{"compound": "Cu(111) surface, bare before 9.1 Cl per nm² were added", "system": "one impact of a neutral 15 eV Ar atom, incidence ⊥ surface, Cl 0.84 Å off the incident axis at height 1.6 Å, Cu 0.17 Å off it at depth 0.4 Å, slab T = 0 K, depth from the top host atom (+ below, − above)", "method": "r²SCAN molecular dynamics", "remark": "one trajectory, not a mean", "depth z of the projectile 1.3 fs into the simulation [Å]": -5.16, "depth z of the projectile 8.9 fs into the simulation [Å]": -4.51, "depth z of the projectile 16.6 fs into the simulation [Å]": -3.86, "depth z of the projectile 24.9 fs into the simulation [Å]": -3.22, "depth z of the projectile 31.1 fs into the simulation [Å]": -2.86, "depth z of the projectile 38.7 fs into the simulation [Å]": -2.57}
{"compound": "Si(100)-(2×1), with one Cl on each dimer atom", "system": "one impact of a neutral 25 eV Cl atom, incident along the normal, on a line that passes 1.91 Å from Si 1.2 Å below the top and 0.14 Å from Si 2.5 Å below the top, slab at 0 K, depths below the host's highest atom, negative above it", "method": "r²SCAN molecular dynamics", "remark": "the slab is thin for this impact; one trajectory, not a mean", "depth z of the projectile 33.3 fs into the simulation [Å]": -0.77, "depth z of the projectile 38.6 fs into the simulation [Å]": -0.14, "depth z of the projectile 51.7 fs into the simulation [Å]": 1.18, "depth z of the projectile 90.5 fs into the simulation [Å]": 1.75, "depth z of the projectile 257.4 fs into the simulation [Å]": 2.57, "depth z of the projectile 383.4 fs into the simulation [Å]": 1.98}
{"compound": "α-quartz SiO2(0001) with 9.7 geminal silanols per nm² after 6.3 OH per nm² were exchanged for Cl", "system": "one impact of a neutral 50 eV Ar atom, incidence ⊥ surface, Cl 1.52 Å off the incident axis at height 0.7 Å, O 1.33 Å off it at depth 2.2 Å, slab T = 0 K, depth from the top host atom (+ below, − above)", "method": "r²SCAN molecular dynamics", "remark": "one trajectory, not a mean", "depth z of the projectile 441.3 fs into the simulation [Å]": 6.01}
{"compound": "clean TiN(100) surface", "system": "one impact of a neutral 25 eV H atom, normal incidence, on a line 1.08 Å from N at the top and 1.12 Å from Ti 0.2 Å below the top, slab at 0 K, depth measured down from the highest host atom, negative above it", "method": "r²SCAN molecular dynamics", "remark": "the slab is thin for this impact; one trajectory, not a mean; leaves out the loss to the electrons, which may be larger", "depth z of the projectile 5.7 fs into the simulation [Å]": 1.11, "depth z of the projectile 6.8 fs into the simulation [Å]": 1.73, "depth z of the projectile 19.5 fs into the simulation [Å]": 5.11, "depth z of the projectile 25.6 fs into the simulation [Å]": 6.43, "depth z of the projectile 33.3 fs into the simulation [Å]": 6.96, "depth z of the projectile 49.1 fs into the simulation [Å]": 5.38}
{"compound": "rearranged form of bare β-Si3N4(0001)", "system": "one impact of a neutral 50 eV Ar atom, incident at 75° from the normal, on a line that passes 1.55 Å from N 0.5 Å below the top and 1.64 Å from Si 0.9 Å below the top, slab at 0 K, depths below the host's highest atom, negative above it", "method": "r²SCAN molecular dynamics", "remark": "one trajectory, not a mean", "depth z of the projectile 25.9 fs into the simulation [Å]": -1.96, "depth z of the projectile 30.1 fs into the simulation [Å]": -1.79, "depth z of the projectile 52 fs into the simulation [Å]": -0.99, "depth z of the projectile 74 fs into the simulation [Å]": -1.12, "depth z of the projectile 97.4 fs into the simulation [Å]": -2.07, "depth z of the projectile 125.3 fs into the simulation [Å]": -3.31}
{"compound": "fluorinated monoclinic HfO2(-111), with 18.3 F per nm²", "system": "one impact of a neutral 25 eV Ar atom, incident along the normal, on a line that passes 1.88 Å from F 1.8 Å above the top and 1.18 Å from F 1.2 Å above the top, slab at 0 K, depths below the host's highest atom, negative above it", "method": "r²SCAN molecular dynamics", "remark": "one trajectory, not a mean", "depth z of the projectile 1.2 fs into the simulation [Å]": -4.40, "depth z of the projectile 7.1 fs into the simulation [Å]": -3.75, "depth z of the projectile 13.1 fs into the simulation [Å]": -3.10, "depth z of the projectile 19.3 fs into the simulation [Å]": -2.46, "depth z of the projectile 22.1 fs into the simulation [Å]": -2.20, "depth z of the projectile 27 fs into the simulation [Å]": -1.83}